Simulation summary

Calculations on CuPt-ordered InP0.5As0.5 with HSE06 (remark: doubtful: it includes the strain energy of another functional's geometry) yield an E − E(P3m1 order, 17% unlike pairs) of 0.345 meV atom⁻¹.

With MACE-MPA-0 (machine-learned potential), we obtain for ordered Ga0.5Al0.5N (space group P3m1) (ordering with P3m1 symmetry, 33% of pairs unlike) an E − E(P3m1 order, 17% unlike pairs) of 1.484 meV atom⁻¹.

Calculations on CuPt-ordered GaP0.5As0.5 with r2SCAN yield an E − E(P3m1 order, 17% unlike pairs) of 0.159 meV atom⁻¹.

With PBE+D3(BJ), we obtain for ordered AlAs0.5P0.5 (space group P3m1) (ordering with P3m1 symmetry, 33% of pairs unlike) (remark: doubtful: it includes the strain energy of another functional's geometry) an E − E(P3m1 order, 17% unlike pairs) of 0.056 meV atom⁻¹.

With PBE, we obtain for AlGa2N3 (space group P3m1) (ordering with P3m1 symmetry, 33% of pairs unlike) (remark: doubtful: it includes the strain energy of another functional's geometry) an E − E(P3m1 order, 17% unlike pairs) of 0.940 meV atom⁻¹.

With r2SCAN, we obtain for Al2Sc3YN6 (space group P3m1) (ordering with P3m1 symmetry, 8% of pairs unlike) an E − E(P3m1 order, 17% unlike pairs) of 2.371 meV atom⁻¹.